r²SCAN run on barium technetium fluoride (Ba2TcF8) (C2/m) finished: ⟨q_Bader⟩(Ba) = 1.75 e, ⟨q_Bader⟩(Tc) = 2.44 e, ⟨q_Bader⟩(F) = -0.74 e
r2SCAN+rVV10 run on rhodium(IV) fluoride (P21/c) finished: ⟨μ_spin(Rh)⟩ including induced moments = 1 Bohr magnetons